Computed values

Y on Ge's site next to a vacancy of O in alpha-quartz GeO2 in P3121 was studied in r2SCAN (remark: a lower state of Y_Ge–v_O(+2) may be missing), where its (2+/1+) double donor level above the valence band equals 0.14 eV. Se_Sb in tetradymite-type Sb2SeTe2 in R-3m, No. 166 was studied in HSE06, where its acceptor ionization energy (0/1−) equals 0.00 eV and its (0/1−) acceptor level below the conduction band equals 0.35 eV. Within r2SCAN with HSE06 band edges, O_F in tetragonal AsBaFMg in P4/nmm, No. 129 is found to have an acceptor ionization energy (0/1−) of 0.09 eV and a (0/1−) acceptor level below the conduction band of 2.11 eV. Within r2SCAN, the N_O-H_i complex in hexagonal lanthanum oxide in P-3m1, No. 164 is found to have a (0/2−) transition level above the valence band of 3.34 eV.